Calculated properties

Calculations on W at an interstitial site ($\mathrm{W_{i}}$) in hexagonal GaN (charge +3, spin 1/2, about Cs symmetry, nucleus: Ga with 4 N at 1.88 to 2.10 Å and 1 Ga at 2.49 Å, 3.75 Å from the atom with the most spin, mean of 2 alike) with DD-PBE0 on HSE06 geometries yield a nuclear quadrupole coupling constant (NQCC) of gallium-69 of -47.0 MHz and a Voronoi atomic spin population ρ of 0.004 electrons.